Calculated properties

Crystal; System; Functional; Remark; Result
amorphous Si3N4 with 4.3×10¹⁴ cm⁻² NH2 and 4.3×10¹⁴ cm⁻² NH; "reaction [C2H2N3]* + Hf(NMe2)4 → NMe2* + [C2H2N3]Hf(NMe2)3 (Hf(NMe2)4 = tetrakis(dimethylamido)hafnium) at a full inhibitor layer of 1,2,4-triazole (bound by triazole + NH2* → C2H2N3* + NH3; 3.4 per nm²), 1.16 nm² supercell, gas pressure 10 Pa"; transition-state theory on ωB97M-V//r2SCAN+rVV10; "not checked against measurements; its edge-sharing tetrahedra may be unusually reactive; one patch of a glass that a learned potential made; the slab has a lower form; with estimated vibrations"; base-10 logarithm of the unimolecular rate constant from the adsorbed state in s⁻¹ at 250 °C -2.2
thermal ALD of Mo on Mo(110) from Mo(N(CH3)2)4, then H2O; doses: 10 Pa for 2 s then 100 Pa for 10 s, with 5 s purges; a mean-field microkinetic model on optB88-vdW//rev-vdW-DF2 (worse than guessing on published processes); "this model missed its lab check; the model has no sink for the precursor's carbon, so any that stays limits growth; saturation is unsure, as dense layers rebuild the surface; no growth of Mo, with solid C favoured; that may be false, as this functional puts deposition too far uphill"; "net Mo GPC at 100 °C 0.00 atoms/nm²; net Mo GPC at 200 °C 0.00 atoms/nm²"